1. a free-standing (110) film of 6 cation layers cut from rutile (P42/mnm) SnO2, 2×1 cell, bare, doped with 2 Ga for Sn and 1 O vacancy per 43 Å² cell, dopants in the outermost cation layer: r²SCAN+rVV10 (remark: this method missed its lab check) segregation energy of Ga from the film's middle, negative if favorable -0.592 eV per Ga
2. freestanding Hf₀.₅Zr₀.₅O₂ membrane with (100) faces and 6 cation layers, derived from the polar oIII polymorph (Pca2_1), polar along c, Hf and Zr alternating plane by plane, 1×2 supercell, clean, 2 Ga replacing Hf and 1 missing O per 51 Å² cell, dopants placed in the subsurface cation layer of the face that had the lower vacuum level prior to doping: PBEsol on r²SCAN+rVV10 geometries (remark: the same calculation in r2SCAN+rVV10 missed its lab check; the doped film is only metastable; the doped film is only metastable with the dopants in the middle) segregation energy of Ga from the film's middle, negative if favorable -0.536 eV per Ga